First-principles data

r2SCAN+rVV10 predicts that Bi5Ba5O13 (C2, #5) has a formation enthalpy of -2.08 eV/atom.
r2SCAN+U predicts that CoK2O2 (P2_1/c, #14) has a formation enthalpy of -1.36 eV/atom.
HSEsol predicts that Al8Cu4Ag3KTe16 (I-4, #82) has a formation enthalpy of -0.48 eV/atom.
r2SCAN+rVV10 predicts that Mo2Er2C3 (C2/m, #12) has a formation enthalpy of -0.52 eV/atom.
DFT-HSE06 gives Ge5Te6 (R-3m, #166) a formation enthalpy of -0.03 eV/atom.
DFT-r2SCAN predicts that ordered Mg0.5Zn0.5S (Pna2_1, #33) has a formation enthalpy of -1.31 eV/atom.
DFT-r2SCAN gives NbHf4N5 (I4/m, #87) a formation enthalpy of -1.75 eV/atom.
DFT-HSE06 predicts that Sr2CrTaO6 (Fm-3m) has a formation enthalpy of -2.98 eV/atom.